First-principles data

[transition-state theory on rev-vdW-DF2//r2SCAN+rVV10] α-cristobalite SiO2(101) surface with 4.9 Si-H groups per nm², reaction Si-H* + HfCl4 → Si-Cl* + HfHCl3, 1.63 nm² slab cell, gas phase at 10 Pa (remark: this method missed its lab check on sticking probabilities): Arrhenius activation energy of the reaction from the adsorbed state (250 °C) = 1.10 eV, log10 of the rate constant of the reaction from the adsorbed state in s⁻¹ (250 °C) = 1.1, log10 of the reverse rate constant in s⁻¹ (250 °C) = 11.0, log10 of the reaction probability per collision (250 °C) = -13.0
[transition-state theory on optB88-vdW//r2SCAN+rVV10] clean C54-TiSi2(001) surface, reaction aniline → NHPh* + H* (by N-H scission, with further changes of bonds), 1.57 nm² slab cell, gas phase at 10 Pa (remark: r2SCAN+rVV10 missed its lab check on sticking probabilities; includes a rearrangement of the surface; other bonds change too; the slab has a lower form): Arrhenius activation energy of the reaction from the adsorbed state (250 °C) = 0.83 eV, log10 of the rate constant of the reaction from the adsorbed state in s⁻¹ (250 °C) = 4.6
[transition-state theory on ωB97M-V//r2SCAN+rVV10] hydrogen-terminated silicon (110) surface with one H atom on each topmost Si, reaction PH3 → PH2* + H* (opening one of the surface's Si-Si bonds), 1.25 nm² slab cell, gas phase at 10 Pa (remark: r2SCAN+rVV10 missed its lab check on sticking probabilities): Arrhenius activation energy of the reaction from the adsorbed state (250 °C) = 2.06 eV, log10 of the rate constant of the reaction from the adsorbed state in s⁻¹ (250 °C) = -8.9, log10 of the reverse rate constant in s⁻¹ (250 °C) = -3.7, log10 of the forward rate per site in s⁻¹, ignoring the reverse reaction (250 °C) = -17.0
[transition-state theory on optB88-vdW//r2SCAN+rVV10] a-Si3N4 with 4.3 NH2/nm² and 4.3 NH/nm², reaction [C4H10O3Si]H* + HfCl4 → [C4H10O3Si]HfCl3* + HCl at a full inhibitor layer of butyltrihydroxysilane (bound by Si(nBu)(OH)3 + NH2* → SiC4H11O3* + NH3; 3.4 per nm²), 1.16 nm² slab cell, gas phase at 10 Pa (remark: not checked against measurements; from a constrained structure, not a true saddle; its edge-sharing tetrahedra may be unusually reactive; one patch of a glass that a learned potential made; the slab has a lower form; the top may be a constrained point on the way into the layer; with estimated vibrations): Arrhenius activation energy of the reaction from the adsorbed state (250 °C) = 0.50 eV, log10 of the rate constant of the reaction from the adsorbed state in s⁻¹ (250 °C) = 9.6, log10 of the reaction probability per collision (250 °C) = -0.7
[transition-state theory on r2SCAN+rVV10] bare TiN(100), reaction RuCp2 → C10H9Ru* + H* (by C-H scission, on the surface's metal atoms; RuCp2 = bis(cyclopentadienyl)ruthenium) at a full inhibitor layer of aniline (bound by aniline → C6H6N* + ½ H2; 4.5 per nm²), less one molecule per cell,, 1.78 nm² cell, gas at 10 Pa (remark: not checked against measurements; an unconfirmed saddle; with estimated vibrations): Arrhenius activation energy of the reaction from the adsorbed state (250 °C) = 1.11 eV, log10 of the prefactor of the reaction from the adsorbed state in s⁻¹ (250 °C) = 12.8, log10 of the rate constant of the reaction from the adsorbed state in s⁻¹ (250 °C) = 2.1, log10 of the reaction probability per collision (250 °C) = -2.2
[transition-state theory on ωB97M-V//r2SCAN+rVV10] amorphous HfO2 with 6.7 OH per 100 Å² of surface, reaction WCl5 → WCl4* + Cl*, 1.19 nm² slab cell, gas phase at 10 Pa (remark: r2SCAN+rVV10 missed its lab check on sticking probabilities; a higher saddle may lie on the way; includes a rearrangement of the surface; one patch of a glass that a learned potential made; other bonds change too): Arrhenius activation energy of the reaction from the adsorbed state (250 °C) = 0.41 eV, log10 of the rate constant of the reaction from the adsorbed state in s⁻¹ (250 °C) = 7.9, log10 of the forward rate per site in s⁻¹, ignoring the reverse reaction (250 °C) = 4.1
[transition-state theory on r2SCAN+rVV10] bare Cu(111), reaction [C5H7O2]* + HfCp2Cl2 → Cl* + [C5H7O2]Hf(C5H5)2Cl* (HfCp2Cl2 = dichlorobis(cyclopentadienyl)hafnium) at a full inhibitor layer of acetylacetone (enol) (bound by Hacac → C5H7O2* + ½ H2; 2.7 per nm²), 1.48 nm² cell, gas at 10 Pa (remark: not checked against measurements; a higher saddle may lie on the way; an unconfirmed saddle; with estimated vibrations): Arrhenius activation energy of the reaction from the adsorbed state (250 °C) = 0.80 eV, log10 of the prefactor of the reaction from the adsorbed state in s⁻¹ (250 °C) = 12.6, log10 of the rate constant of the reaction from the adsorbed state in s⁻¹ (250 °C) = 4.9, log10 of the forward rate per site in s⁻¹, ignoring the reverse reaction (250 °C) = -1.7
[transition-state theory on optB88-vdW//r2SCAN+rVV10] pristine W(110), reaction Hf(OiPr)4 → Hf(OiPr)3* + OiPr* (Hf(OiPr)4 = tetraisopropoxohafnium) at a full inhibitor layer of acetylacetone (enol) (bound by Hacac → C5H7O2* + ½ H2; 2.7 per nm²), less one molecule per cell,, 1.48 nm² slab cell, gas phase at 10 Pa (remark: not checked against measurements; a higher saddle may lie on the way; from a constrained structure, not a true saddle; with estimated vibrations): Arrhenius activation energy of the reaction from the adsorbed state (250 °C) = 0.24 eV, log10 of the rate constant of the reaction from the adsorbed state in s⁻¹ (250 °C) = 10.8, log10 of the reverse rate constant in s⁻¹ (250 °C) = 10.7, log10 of the forward rate per site in s⁻¹, ignoring the reverse reaction (250 °C) = 4.1
[transition-state theory on rev-vdW-DF2//r2SCAN+rVV10] pristine Mo(110), reaction MoO2Cl2 → MoO2Cl* + Cl* at a full inhibitor layer of butylamine (bound by BuNH2 → C4H10N* + ½ H2; 5.9 per nm²), 1.54 nm² slab cell, gas phase at 10 Pa (remark: not checked against measurements; from a constrained structure, not a true saddle; the adsorbed precursor is ionized, so this holds only at about one per cell; the inhibitors move aside, over an unknown barrier; the rate leaves out the wait in a deeper state, so may be far too fast; the top may be a constrained point on the way into the layer; with estimated vibrations): Arrhenius activation energy of the reaction from the adsorbed state (400 °C) = 2.40 eV, log10 of the rate constant of the reaction from the adsorbed state in s⁻¹ (400 °C) = -5.8
[transition-state theory on ωB97M-V//r2SCAN+rVV10] amorphous Al2O3 with 7.2 OH per 100 Å² of surface, reaction O-H* + Ru(EtCp)(NC4H4) → O-Ru(EtCp)* + pyrrole (Ru(EtCp)(NC4H4) = (ethylcyclopentadienyl)(pyrrolyl)ruthenium), 1.11 nm² slab cell, gas phase at 10 Pa (remark: r2SCAN+rVV10 missed its lab check on sticking probabilities; a lower path may exist; one patch of a glass that a learned potential made; the slab has a lower form): Arrhenius activation energy of the reaction from the adsorbed state (250 °C) = 2.06 eV, log10 of the rate constant of the reaction from the adsorbed state in s⁻¹ (250 °C) = -6.0, log10 of the reverse rate constant in s⁻¹ (250 °C) = 8.1, log10 of the reaction probability per collision (250 °C) = -6.1
[transition-state theory on optB88-vdW//r2SCAN+rVV10] pristine Ru(0001), reaction Ta(NMe2)5 → C10H29N5Ta* + H* (by C-H scission; Ta(NMe2)5 = pentakis(dimethylamido)tantalum) at a full inhibitor layer of (dimethylamino)trimethylsilane (bound by SiMe3(NMe2) → SiC5H14N* + ½ H2; 1.9 per nm²), less one molecule per cell,, 1.57 nm² slab cell, gas phase at 10 Pa (remark: not checked against measurements; with estimated vibrations): Arrhenius activation energy of the reaction from the adsorbed state (250 °C) = 0.50 eV, log10 of the rate constant of the reaction from the adsorbed state in s⁻¹ (250 °C) = 4.7, log10 of the reverse rate constant in s⁻¹ (250 °C) = 6.2, log10 of the reaction probability per collision (250 °C) = -1.0
[transition-state theory on optB88-vdW//r2SCAN+rVV10] Cu2O(100) with 5.6 bridging OH per nm² (a model of copper's native oxide), reaction O-H* + HfCl4 → O-HfCl3* + HCl at a full inhibitor layer of 3-hexyne (bound by hexyne + H* → C6H11*; 2.8 per nm²), less one molecule per cell,, 1.43 nm² cell, gas at 10 Pa (remark: not checked against measurements; an unconfirmed saddle; other bonds change too; with estimated vibrations): Arrhenius activation energy of the reaction from the adsorbed state (250 °C) = 0.16 eV, log10 of the rate constant of the reaction from the adsorbed state in s⁻¹ (250 °C) = 11.6, log10 of the reverse rate constant in s⁻¹ (250 °C) = 11.9, log10 of the reaction probability per collision (250 °C) = 0.0
[transition-state theory on optB88-vdW//r2SCAN+rVV10] native oxide of molybdenum, modeled as amorphous MoO3 with 4.1 OH per nm², reaction OH* + EtOH → OEt* + H2O (EtOH = ethanol), 1.46 nm² slab cell, gas phase at 10 Pa (remark: r2SCAN+rVV10 missed its lab check on sticking probabilities; one patch of a glass that a learned potential made): Arrhenius activation energy of the reaction from the adsorbed state (250 °C) = 0.88 eV, log10 of the rate constant of the reaction from the adsorbed state in s⁻¹ (250 °C) = 4.0, log10 of the reaction probability per collision (250 °C) = -2.5
[transition-state theory on r2SCAN+rVV10] Mo(CO)6-treated amorphous TiO2 (4.1 OH/nm², Mo(CO)5 adsorbed, CO released), reaction Mo(CO)5* + H2 → Mo(CO)5(H2) (which leaves the surface), 1.46 nm² slab cell, gas phase at 10 Pa (remark: not checked against measurements; one patch of a glass that a learned potential made): Arrhenius activation energy of the reaction from the adsorbed state (250 °C) = 0.75 eV, log10 of the prefactor of the reaction from the adsorbed state in s⁻¹ (250 °C) = 11.4, log10 of the rate constant of the reaction from the adsorbed state in s⁻¹ (250 °C) = 4.2, log10 of the reverse rate constant in s⁻¹ (250 °C) = 8.6, Arrhenius activation energy of desorption of the gaseous product (250 °C) = 0.59 eV, log10 of the prefactor of desorption of the gaseous product in s⁻¹ (250 °C) = 18.0
[transition-state theory on rev-vdW-DF2//r2SCAN+rVV10] amorphous Ta2O5 with 4.7 OH per 100 Å² of surface, reaction O-H* + MoCl5 → O-MoCl4* + HCl at a full inhibitor layer of acetic acid (bound by AcOH + OH* → C2H3O2* + H2O; 3.9 per nm²), less one molecule per cell,, 1.27 nm² slab cell, gas phase at 10 Pa (remark: not checked against measurements; one patch of a glass that a learned potential made; the slab has a lower form; with estimated vibrations): Arrhenius activation energy of the reaction from the adsorbed state (400 °C) = 1.05 eV, log10 of the rate constant of the reaction from the adsorbed state in s⁻¹ (400 °C) = 5.4, log10 of the reverse rate constant in s⁻¹ (400 °C) = 6.8, log10 of the reaction probability per collision (400 °C) = -1.4
[transition-state theory on HSE06-D3(BJ)//r2SCAN+rVV10] OH-terminated a-WO3 (4.1 OH/nm²) as a model for tungsten native oxide, reaction Mo(C6H6)2 → Mo(C6H6)* + C6H6, 1.46 nm² slab cell, gas phase at 10 Pa (remark: r2SCAN+rVV10 missed its lab check on sticking probabilities; a lower path may exist; an electron probably moves on adsorption; an upper limit; from a constrained structure, not a true saddle; its electronic state is in doubt; may be too low, as electrons probably enter the slab's coarsely sampled conduction band; one patch of a glass that a learned potential made; the adsorbed molecule is an ion; with estimated vibrations): Arrhenius activation energy of the reaction from the adsorbed state (250 °C) = 1.42 eV, log10 of the rate constant of the reaction from the adsorbed state in s⁻¹ (250 °C) = -1.3